At the PET-OMAD-S (machine-learned potential) level, a 2D sheet of tungsten ditelluride (biaxial strain ε∥ = +1%) shows an energy relative to the unstrained cell of 2.109 meV/atom and a mean in-plane stress, positive in tension of 0.918 N/m.
According to PET-OMat-S (machine-learned potential), kotoite-type Mg₃B₂O₆ (-3% biaxial strain parallel to (010)) has an energy relative to the unstrained cell of 17.95 meV/atom and a mean in-plane stress, positive in tension of -10.35 GPa.